r2SCAN+rVV10 predicts that a gain peak (mostly the O-H stretch of OH bonded to Si) in the infrared difference spectrum (after less before, reacting groups only, field normal to the surface, 20 cm-1 line width) of the step O-SiMe3* + AlCl3 → O-AlCl2* + SiMe3Cl (earlier: SiMe3(NMe2) binds at O-H and loses NMe2 as HNMe2) on alpha-cristobalite SiO2 (101) surface carrying 4.9 × 10¹⁴ single silanols/cm² (supercell cross-section 1.6 nm²) (remark: such values missed their lab check in r2SCAN+rVV10; the product may have lower forms) has a harmonic vibrational wavenumber ν̃ of 3803 1/cm.

r2SCAN+rVV10 predicts that the band of the Si-H stretch of SiH2 bonded to two O (the higher in wavenumber of 2 such; one mode per cell) at the reacting site after the step O-H* + O-SiH3* → (O)2SiH2* + H2 (earlier: SiH3(NiPr2) binds at O-H and loses NiPr2 as HNiPr2) on amorphous InGaZnO4 with 6.9 OH/nm² (supercell cross-section 1.2 nm²) (remark: such values missed their lab check in r2SCAN+rVV10; one small patch, and a learned potential made the glass; the product may have lower forms) has a harmonic vibrational wavenumber ν̃ of 2212 1/cm, a Morse-corrected vibrational frequency of 2134 1/cm and a harmonic wavenumber ν̃ of the deuterated analogue (D instead of H) of 1591 1/cm.

DFT-r2SCAN gives the N_O–Hf_Al pair in rhombohedral AlLaO3 (R-3c) (charge +2, C1 symmetry, further mode above the host's phonon bands: the 2nd highest of 3, largest on an O with 2 Al and 3 La as neighbours) an ω_harm of 832 1/cm.

r2SCAN+rVV10 predicts that the band of the Si-H stretch of SiH bonded to three Si (2 modes per cell) at the reacting site before the step O-H* + O-MoO2Cl* → (O)2MoO2* + HCl (earlier: MoO2Cl2 binds at O-H and loses Cl as HCl) on fully passivated Si(100)-2×1 with one OH on each dimer atom along one side of the row and one H on each along the other (supercell cross-section 1.2 nm²) has an intensity-weighted average harmonic wavenumber of 2158 1/cm, a Morse-corrected vibrational frequency of 2079 1/cm and a harmonic wavenumber ν̃ of the deuterated analogue (D instead of H) of 1552 1/cm.

rev-vdW-DF2 predicts that the band of the bend of CH bonded to two C and Ru (mixed with the C-C stretch of CH bonded to two C and Ru; the highest in wavenumber of 4 such; one mode per cell) at the reacting site after the step N-H* + Ru(EtCp)(dmpd) → N-Ru(EtCp)* + Hdmpd (dmpd = 2,4-dimethylpentadienyl) on (0001)-oriented β-Si3N4 with 6.0 NH2 and 6.0 NH surface species per nm² (supercell cross-section 1.5 nm²) (remark: such values missed their lab check in r2SCAN+rVV10; the product may have lower forms) has a harmonic vibrational wavenumber ν̃ of 1378 1/cm.

PBEsol at r2SCAN's lattice gives the S_C–C_Si pair in 4H-SiC (4H polytype, charge +1, Cs symmetry, local vibrational mode: the only one, mostly of atoms other than the defect's C, in a phonon gap) (remark: its lab check passed, but had no case like this) an ω_harm of 681 1/cm.

DFT-PBEsol predicts that the band of the symmetric Ru-O stretch of O bonded to three Ru and Ti (the higher in wavenumber of 2 such; one mode per cell) at the reacting site after the step TiCl4 → TiCl3* + Cl* on Ru(0001), with a quarter layer of O in hcp hollows (2×2) (1.0 nm² cell) (remark: such values missed their lab check in r2SCAN+rVV10; the product may have lower forms) has a harmonic vibrational wavenumber ν̃ of 380 1/cm.

DFT-r2SCAN gives Se on S's site next to interstitial H in 2H-MoS2 (P63/mmc) (2H polytype, at the measured lattice, charge 0, C1 symmetry, local vibrational mode: the 3rd highest of 3, a bend or wag of H across its bond to S) an ω_harm of 540 1/cm.